DFT results

We ran r2SCAN+rVV10 on PtIn2Te5 in P-3 and found that its calculated E_gap is 0.0 eV.